First-principles data

| formula | symmetry | theory | result |
|---|---|---|---|
| MgCd2ZnTe4 | I-4, tetragonal | r2SCAN with spin-orbit coupling | spin-orbit split-off energy ΔSO (r2SCAN) 0.837 eV; r2SCAN spin splitting at the valence band maximum 0.000 meV; CBM spin splitting (r2SCAN) 0.000 meV; CBM k-linear spin-splitting strength (r2SCAN+SOC) 0.03 eV Å; Rashba contribution to the spin texture at the conduction band edge (r2SCAN) 0.00 % |
| Ag2InAlSe4 | I-4 | r2SCAN with spin-orbit coupling | spin-orbit split-off energy ΔSO (r2SCAN) 0.199 eV; r2SCAN spin splitting at the valence band maximum 27 meV; VBM k-linear spin-splitting strength (r2SCAN+SOC) 0.30 eV Å; Rashba contribution to the spin texture at the valence band edge (r2SCAN) 0.00 %; proportion of spin along one axis at the top of the valence band (r2SCAN meta-GGA) 50 % |
| BeGeAs2 | I-42d | r2SCAN with spin-orbit coupling | spin-orbit split-off energy ΔSO (r2SCAN) 0.310 eV; r2SCAN spin splitting at the valence band maximum 0.000 meV; VBM k-linear spin-splitting strength (r2SCAN+SOC) 0.06 eV Å; Rashba contribution to the spin texture at the valence band edge (r2SCAN) 0.00 %; CBM spin splitting (r2SCAN) 0.000 meV |
| B3 beryllium telluride | - | r2SCAN with spin-orbit coupling | spin-orbit split-off energy ΔSO (r2SCAN) 0.931 eV; r2SCAN spin splitting at the valence band maximum 0.000 meV; CBM spin splitting (r2SCAN) 0.000 meV; CBM k-linear spin-splitting strength (r2SCAN+SOC) 0.01 eV Å; Rashba contribution to the spin texture at the conduction band edge (r2SCAN) 0.00 % |